DFT results

reaction Ir(cod)Cp(g) + 26 H2O(g) → Ir(s) + 13 CO2(g) + 69/2 H2(g), cod: 1,5-cyclooctadiene by r²SCAN+rVV10//rev-vdW-DF2 (remark: this method missed its lab check, putting depositions too far uphill) -> reaction energy (electronic) 14.17 eV, reaction free energy at 200 °C with each gas at 1 bar -2.57 eV, reaction free energy at 300 °C with each gas at 1 bar -4.79 eV, reaction free energy at 400 °C with each gas at 1 bar -7.11 eV
reaction Ru(dmpd)2(g) + 28 N2O(g) → Ru(s) + 14 CO2(g) + 11 H2(g) + 28 N2(g), dmpd: 2,4-dimethylpentadienyl by rev-vdW-DF2 (remark: this method missed its lab check, putting depositions too far uphill) -> reaction energy (electronic) -61.93 eV, reaction free energy at 200 °C with each gas at 1 bar -81.10 eV, reaction free energy at 300 °C with each gas at 1 bar -84.42 eV, reaction free energy at 400 °C with each gas at 1 bar -87.82 eV
reaction Rh(EtCp)(cod)(g) + 15 O2(g) → Rh(s) + 15 CO2(g) + 21/2 H2(g), cod: 1,5-cyclooctadiene by RPBE//rev-vdW-DF2 (remark: this method missed its lab check, putting depositions too far uphill) -> reaction energy (electronic) -57.89 eV, reaction free energy at 200 °C with each gas at 1 bar -64.78 eV, reaction free energy at 300 °C with each gas at 1 bar -65.90 eV, reaction free energy at 400 °C with each gas at 1 bar -67.05 eV
reaction MoOCl4(g) + 5 SiH4(g) → MoSi2(s) + 2 SiCl2(g) + SiO(g) + 10 H2(g) by optB88-vdW//rev-vdW-DF2 (remark: this method missed its lab check, putting depositions too far uphill) -> reaction energy (electronic) 0.50 eV, reaction free energy at 200 °C with each gas at 1 bar -3.89 eV, reaction free energy at 300 °C with each gas at 1 bar -4.72 eV, reaction free energy at 400 °C with each gas at 1 bar -5.56 eV
reaction Pt(CH3)3Cp(g) + SiH3N(CH3)2(g) → PtSi(s) + CpH(g) + CH3NCH2(g) + 3/2 C2H4(g) + 3 H2(g) by rev-vdW-DF2 (remark: this method missed its lab check, putting depositions too far uphill) -> reaction energy (electronic) 0.17 eV, reaction free energy at 200 °C with each gas at 1 bar -3.00 eV, reaction free energy at 300 °C with each gas at 1 bar -3.56 eV, reaction free energy at 400 °C with each gas at 1 bar -4.11 eV
net ALD reaction TiI₄(g) + 2 SiH₄(g) → TiSi₂(s) + 4 HI(g) + 2 H₂(g) by RPBE//rev-vdW-DF2 (remark: this method missed its lab check, putting depositions too far uphill) -> reaction energy (electronic) 2.80 eV, reaction free energy at 200 °C with each gas at 1 bar 0.96 eV, reaction free energy at 300 °C with each gas at 1 bar 0.62 eV, reaction free energy at 400 °C with each gas at 1 bar 0.27 eV
balanced reaction 2 IrF₆ + 15 AlH(CH₃)₂ → Ir₂Al₉ + 6 Al(CH₃)F₂ + 9 CH₃ + 15 CH₄ (solid Ir₂Al₉, all other species gaseous) by r²SCAN+rVV10//rev-vdW-DF2 (remark: this method missed its lab check, putting depositions too far uphill) -> reaction energy (electronic) -38.06 eV, reaction free energy at 200 °C with each gas at 1 bar -42.77 eV, reaction free energy at 300 °C with each gas at 1 bar -43.92 eV, reaction free energy at 400 °C with each gas at 1 bar -45.01 eV
reaction MoF5(g) → 1/6 Mo(s) + 5/6 MoF6(g) by r²SCAN+rVV10//rev-vdW-DF2 (remark: this method missed its lab check, putting depositions too far uphill) -> reaction energy (electronic) -0.43 eV, reaction free energy at 200 °C with each gas at 1 bar -0.06 eV, reaction free energy at 300 °C with each gas at 1 bar 0.01 eV, reaction free energy at 400 °C with each gas at 1 bar 0.08 eV
reaction Ti(C6H6)2(g) + 2 Al(CH3)2Cl(g) + 39/2 H2(g) → TiAl(s) + Al(CH3)Cl2(g) + 15 CH4(g) by optB88-vdW//rev-vdW-DF2 (remark: this method missed its lab check, putting depositions too far uphill) -> reaction energy (electronic) -14.99 eV, reaction free energy at 200 °C with each gas at 1 bar -8.64 eV, reaction free energy at 300 °C with each gas at 1 bar -7.94 eV, reaction free energy at 400 °C with each gas at 1 bar -7.18 eV
reaction 3/4 Ni2Si(s) + SiH3Cl(g) → 3/2 NiSi(s) + 1/4 SiCl4(g) + 3/2 H2(g) by optB88-vdW//rev-vdW-DF2 (remark: not checked against measurements) -> reaction energy (electronic) -0.39 eV, reaction free energy at 200 °C with each gas at 1 bar -0.70 eV, reaction free energy at 300 °C with each gas at 1 bar -0.75 eV, reaction free energy at 400 °C with each gas at 1 bar -0.81 eV
reaction 2 Ru(dmbd)(CO)3(g) + 3 SiH3N(CH3)2(g) → Ru2Si3(s) + 3 CH3NCH2(g) + 6 C2H2(g) + 6 CO(g) + 10 H2(g), dmbd: 2,3-dimethylbutadiene by optB88-vdW//rev-vdW-DF2 (remark: this method missed its lab check, putting depositions too far uphill) -> reaction energy (electronic) 21.94 eV, reaction free energy at 200 °C with each gas at 1 bar 6.38 eV, reaction free energy at 300 °C with each gas at 1 bar 3.64 eV, reaction free energy at 400 °C with each gas at 1 bar 0.89 eV
reaction Rh(acac)(CO)2(g) → Rh(s) + 13/4 C(s) + 2 CO2(g) + 7/4 CH4(g), acac: acetylacetonate by rev-vdW-DF2 (remark: this method missed its lab check, putting depositions too far uphill) -> reaction energy (electronic) -2.56 eV, reaction free energy at 200 °C with each gas at 1 bar -4.16 eV, reaction free energy at 300 °C with each gas at 1 bar -4.47 eV, reaction free energy at 400 °C with each gas at 1 bar -4.76 eV
the reaction 15/4 Mo3Si(s) + Si3H8(g) → 9/4 Mo5Si3(s) + 4 H2(g) by rev-vdW-DF2 (remark: not checked against measurements) -> reaction energy (electronic) -2.97 eV, reaction free energy at 200 °C with each gas at 1 bar -4.46 eV, reaction free energy at 300 °C with each gas at 1 bar -4.73 eV, reaction free energy at 400 °C with each gas at 1 bar -5.01 eV
reaction Ti(N(CH3)2)3Cp(g) + 3 Al(C2H5)3(g) → Al3Ti(s) + 3 CH3NCH2(g) + 23/2 C2H4(g) + 7/2 H2(g) by RPBE//rev-vdW-DF2 (remark: this method missed its lab check, putting depositions too far uphill) -> reaction energy (electronic) 9.58 eV, reaction free energy at 200 °C with each gas at 1 bar -1.09 eV, reaction free energy at 300 °C with each gas at 1 bar -3.02 eV, reaction free energy at 400 °C with each gas at 1 bar -4.92 eV
reaction 4 Rh(s) + Si2H6(g) → 2 Rh2Si(s) + 3 H2(g) by optB88-vdW//rev-vdW-DF2 (remark: not checked against measurements) -> reaction energy (electronic) -4.33 eV, reaction free energy at 200 °C with each gas at 1 bar -5.35 eV, reaction free energy at 300 °C with each gas at 1 bar -5.54 eV, reaction free energy at 400 °C with each gas at 1 bar -5.74 eV
reaction NbH3Cp2(g) + 2 SiH3CH3(g) → NbSi2(s) + 2 CpH(g) + 5/2 H2(g) + 2 CH4(g) by optB88-vdW//rev-vdW-DF2 (remark: this method missed its lab check, putting depositions too far uphill) -> reaction energy (electronic) -0.92 eV, reaction free energy at 200 °C with each gas at 1 bar -2.85 eV, reaction free energy at 300 °C with each gas at 1 bar -3.27 eV, reaction free energy at 400 °C with each gas at 1 bar -3.68 eV